{"formula": "Al3InGa2TeSe5", "case": "two-dimensional (2D) nanosheet", "xc": "GGA-PBE", "remark": "doubtful: it includes the strain energy of another functional's geometry", "energy of mixing from In4Ga2TeSe5 and Al4Ga2TeSe5 as such sheets [meV/atom]": -3.301}